Simulation summary

clean rutile SnO₂ (110) surface, ordered monolayer of the carboxylic acid C8H8O2 (R-COOH → RCOO* + H*, R = benzyl, H* on a surface anion), grafting density 3.11 molecules/nm², 2 per simulation cell
functional: rev-vdW-DF2
remark: not checked against measurements; sensitive to the slab's thickness
reaction energy per molecule (from the uncoated surface and the gas, negative if favourable): -2.75 eV
reaction energy per area (from the uncoated surface and the gas, negative if favourable): -8.5 eV/nm²

clean Cu(100), ordered monolayer of the thiol C6H5F9S (R-SH → RS* + ½ H2, R = 1H,1H,2H,2H-perfluorohexyl), grafting density 3.16 molecules/nm², 1 per simulation cell
functional: r²SCAN+rVV10 on rev-vdW-DF2 geometries
remark: not checked against measurements; without the metal adatoms that real thiolates bind
reaction energy per molecule (from the uncoated surface and the gas, negative if favourable): -2.25 eV

pristine m-ZrO₂(001), ordered monolayer of the amine C18H39N (R-NH2 → RNH2*, R = octadecyl), grafting density 2.48 molecules/nm², 2 per simulation cell
functional: rev-vdW-DF2
remark: not checked against measurements; the surface may rebuild to a lower form; includes a rearrangement of the surface
reaction energy per molecule (from the uncoated surface and the gas, negative if favourable): -2.83 eV
reaction energy per area (from the uncoated surface and the gas, negative if favourable): -7.0 eV/nm²

clean Rh(111), ordered monolayer of the phosphonic acid C12H11O3P (R-PO(OH)2 → RPO3H* + ½ H2, R = biphenyl-4-yl), grafting density 3.22 molecules/nm², 1 per simulation cell
functional: rev-vdW-DF2
remark: not checked against measurements
reaction energy per molecule (from the uncoated surface and the gas, negative if favourable): -2.05 eV
reaction energy per area (from the uncoated surface and the gas, negative if favourable): -6.6 eV/nm²
work function of the uncoated surface: 5.46 eV

clean MgO(100) surface, ordered monolayer of the phosphonic acid C6H7O3P (R-PO(OH)2 → RPO3H* + H*, R = phenyl, H* on a surface anion), grafting density 3.79 molecules/nm², 2 per simulation cell
functional: rev-vdW-DF2
remark: not checked against measurements; protons moved, so the layer isn't quite the equation's product; the molecules pull a cation off the surface, and may etch it
reaction energy per molecule (from the uncoated surface and the gas, negative if favourable): -2.82 eV
reaction energy per area (from the uncoated surface and the gas, negative if favourable): -10.7 eV/nm²

bare WC(0001), ending in W, ordered monolayer of the amine C10H6F17N (R-NH2 → RNH2*, R = 1H,1H,2H,2H-perfluorodecyl), grafting density 2.28 molecules/nm², 1 per simulation cell
functional: BEEF-vdW on rev-vdW-DF2 geometries
remark: not checked against measurements
reaction energy per molecule (from the uncoated surface and the gas, negative if favourable): -1.75 eV
work function of the uncoated surface: 5.09 eV

bare wurtzite ZnO(10-10), ordered monolayer of the amine C4H11N (R-NH2 → RNH2*, R = butyl), 2.98 molecules per nm², 1 per cell
functional: r²SCAN+rVV10 on rev-vdW-DF2 geometries
remark: not checked against measurements
reaction energy per molecule (from the uncoated surface and the gas, negative if favourable): -1.97 eV

pristine m-HfO₂(001), ordered monolayer of the phosphonic acid C11H23O3P (R-PO(OH)2 → RPO3H* + H*, R = undec-10-enyl, H* on a surface anion), grafting density 2.53 molecules/nm², 2 per simulation cell
functional: optB88-vdW on rev-vdW-DF2 geometries
remark: not checked against measurements; the surface may rebuild to a lower form; protons moved, so the layer isn't quite the equation's product; includes a rearrangement of the surface
reaction energy per molecule (from the uncoated surface and the gas, negative if favourable): -4.86 eV

clean RuAl(110) surface, ordered monolayer of the thiol C12H23F3S (R-SH → RS* + ½ H2, R = 12,12,12-trifluorododecyl), grafting density 3.99 molecules/nm², 1 per simulation cell
functional: BEEF-vdW on rev-vdW-DF2 geometries
remark: not checked against measurements; r2SCAN+rVV10's magnetism here may be an artefact
reaction energy per molecule (from the uncoated surface and the gas, negative if favourable): -2.67 eV
work function of the uncoated surface: 4.91 eV

clean GaN(10-10) surface, ordered monolayer of the alcohol C10H5F17O (R-OH → RO* + H*, R = 1H,1H,2H,2H-perfluorodecyl, H* on a surface anion), grafting density 2.03 molecules/nm², 1 per simulation cell
functional: optB88-vdW on rev-vdW-DF2 geometries
remark: not checked against measurements
reaction energy per molecule (from the uncoated surface and the gas, negative if favourable): -3.71 eV

bare Au(111), ordered monolayer of the phosphonic acid C11H26NO3P (R-PO(OH)2 → RPO3H* + ½ H2, R = 11-aminoundecyl), 4.58 molecules per nm², 1 per cell
functional: r²SCAN+rVV10 on rev-vdW-DF2 geometries
remark: not checked against measurements; without the herringbone reconstruction
reaction energy per molecule (from the uncoated surface and the gas, negative if favourable): -1.59 eV
work function of the uncoated surface: 5.25 eV

clean Ru(0001), ordered monolayer of the phosphonic acid C18H39O3P (R-PO(OH)2 → RPO3H* + ½ H2, R = octadecyl), grafting density 3.17 molecules/nm², 1 per simulation cell
functional: r²SCAN+rVV10 on rev-vdW-DF2 geometries
remark: not checked against measurements
reaction energy per molecule (from the uncoated surface and the gas, negative if favourable): -3.73 eV
work function of the uncoated surface: 5.16 eV

clean Co(0001), ordered monolayer of the carboxylic acid C12H24O3 (R-COOH → RCOO* + ½ H2, R = 11-hydroxyundecyl), grafting density 3.81 molecules/nm², 1 per simulation cell
functional: optB88-vdW on rev-vdW-DF2 geometries
remark: not checked against measurements
reaction energy per molecule (from the uncoated surface and the gas, negative if favourable): -2.39 eV

clean RuO₂(110) surface, ordered monolayer of the sulfonic acid C4H10O3S (R-SO3H → RSO3* + H*, R = butyl, H* on a surface anion), grafting density 5.1 molecules/nm², 2 per simulation cell
functional: rev-vdW-DF2
remark: not checked against measurements; r2SCAN+rVV10's magnetism here may be an artefact; not every molecule is bonded to the surface; without spin, though the layer may be magnetic
reaction energy per molecule (from the uncoated surface and the gas, negative if favourable): -2.11 eV
reaction energy per area (from the uncoated surface and the gas, negative if favourable): -10.8 eV/nm²

bare tetragonal SrTiO3(001), TiO2-ended, ordered monolayer of the amine C6H7N (R-NH2 → RNH2*, R = phenyl), grafting density 4.95 molecules/nm², 3 per simulation cell
functional: rev-vdW-DF2
remark: not checked against measurements; not every molecule is bonded to the surface
reaction energy per molecule (from the uncoated surface and the gas, negative if favourable): -1.13 eV
reaction energy per area (from the uncoated surface and the gas, negative if favourable): -5.6 eV/nm²

clean rutile TiO₂ (110) surface, ordered monolayer of the thiol C6H6S (R-SH → RS* + H*, R = phenyl, H* on a surface anion), grafting density 5.23 molecules/nm², 2 per simulation cell
functional: r²SCAN+rVV10 on rev-vdW-DF2 geometries
remark: not checked against measurements; sensitive to the slab's thickness; not every molecule is bonded to the surface; protons moved, so the layer isn't quite the equation's product
reaction energy per molecule (from the uncoated surface and the gas, negative if favourable): -0.96 eV

clean Ta(110), ordered monolayer of the phosphonic acid C12H11O3P (R-PO(OH)2 → RPO3H* + ½ H2, R = biphenyl-4-yl), grafting density 4.35 molecules/nm², 2 per simulation cell
functional: BEEF-vdW on rev-vdW-DF2 geometries
remark: not checked against measurements
reaction energy per molecule (from the uncoated surface and the gas, negative if favourable): -3.04 eV
work function of the uncoated surface: 5.00 eV

Al₂O₃(1-102) (α phase, clean surface), ordered monolayer of the amine C6H7N (R-NH2 → RNH2*, R = phenyl), grafting density 2.74 molecules/nm², 2 per simulation cell
functional: r²SCAN+rVV10 on rev-vdW-DF2 geometries
remark: not checked against measurements
reaction energy per molecule (from the uncoated surface and the gas, negative if favourable): -2.03 eV

clean AlN(10-10) surface, ordered monolayer of the thiol C7H8S (R-SH → RS* + H*, R = benzyl, H* on a surface anion), grafting density 4.32 molecules/nm², 2 per simulation cell
functional: BEEF-vdW on rev-vdW-DF2 geometries
remark: not checked against measurements
reaction energy per molecule (from the uncoated surface and the gas, negative if favourable): -3.00 eV

4H-polytype SiC(0001) with every topmost Si atom bearing one OH, ordered monolayer of the aminosilane C10H12F5NSi (O-H* + R-SiMe2(NMe2) → O-SiMe2R* + HNMe2, R = pentafluorophenyl), grafting density 2.04 molecules/nm², 1 per simulation cell
functional: r²SCAN+rVV10 on rev-vdW-DF2 geometries
remark: not checked against measurements; on the hexagonally stacked one of this polytype's two terraces
reaction energy per molecule (from the uncoated surface and the gas, negative if favourable): -0.42 eV

clean Ir(111), ordered monolayer of the carboxylic acid C7H6O2 (R-COOH → RCOO* + ½ H2, R = phenyl), grafting density 3.93 molecules/nm², 2 per simulation cell
functional: BEEF-vdW on rev-vdW-DF2 geometries
remark: not checked against measurements; a thicker slab probably binds a little more strongly
reaction energy per molecule (from the uncoated surface and the gas, negative if favourable): -0.73 eV

clean β-Ga₂O₃(010), ordered monolayer of the carboxylic acid C13H26O2 (R-COOH → RCOO* + H*, R = dodecyl, H* on a surface anion), grafting density 4.37 molecules/nm², 3 per simulation cell
functional: BEEF-vdW on rev-vdW-DF2 geometries
remark: not checked against measurements; the uncoated surface has a lower, rebuilt form
reaction energy per molecule (from the uncoated surface and the gas, negative if favourable): -2.81 eV

clean Pt(111), ordered monolayer of the phosphonic acid C6H7O3P (R-PO(OH)2 → RPO3H* + ½ H2, R = phenyl), grafting density 5 molecules/nm², 2 per simulation cell
functional: r²SCAN+rVV10 on rev-vdW-DF2 geometries
remark: not checked against measurements; includes a rearrangement of the surface
reaction energy per molecule (from the uncoated surface and the gas, negative if favourable): -1.45 eV

Ge(111) with a full monolayer of atomic H in atop positions, ordered monolayer of the alkene C14H28 (Ge-H* + R-CH=CH2 → Ge-CH2CH2R*, R = dodecyl), grafting density 3.61 molecules/nm², 1 per simulation cell
functional: BEEF-vdW on rev-vdW-DF2 geometries
remark: not checked against measurements
reaction energy per molecule (from the uncoated surface and the gas, negative if favourable): -1.84 eV

clean TiN(100) surface, ordered monolayer of the sulfonic acid C8H18O3S (R-SO3H → RSO3* + ½ H2, R = octyl), grafting density 4.48 molecules/nm², 2 per simulation cell
functional: rev-vdW-DF2
remark: not checked against measurements
reaction energy per molecule (from the uncoated surface and the gas, negative if favourable): -3.19 eV
reaction energy per area (from the uncoated surface and the gas, negative if favourable): -14.3 eV/nm²
work function of the uncoated surface: 3.19 eV

bare Ag(111), ordered monolayer of the carboxylic acid C12H24O3 (R-COOH → RCOO* + ½ H2, R = 11-hydroxyundecyl), 3.97 molecules per nm², 2 per cell
functional: BEEF-vdW on rev-vdW-DF2 geometries
remark: not checked against measurements
reaction energy per molecule (from the uncoated surface and the gas, negative if favourable): -0.64 eV
work function of the uncoated surface: 4.64 eV

clean Al(111), ordered monolayer of the sulfonic acid C4H10O3S (R-SO3H → RSO3* + ½ H2, R = butyl), grafting density 4.15 molecules/nm², 2 per simulation cell
functional: r²SCAN+rVV10 on rev-vdW-DF2 geometries
remark: not checked against measurements; a thicker slab binds a little more weakly
reaction energy per molecule (from the uncoated surface and the gas, negative if favourable): -2.44 eV

clean θ-TaN(0001) (Ta-terminated), ordered monolayer of the thiol C18H38S (R-SH → RS* + ½ H2, R = octadecyl), grafting density 4.48 molecules/nm², 1 per simulation cell
functional: r²SCAN+rVV10 on rev-vdW-DF2 geometries
remark: not checked against measurements; the uncoated surface has a lower, rebuilt form
reaction energy per molecule (from the uncoated surface and the gas, negative if favourable): -4.71 eV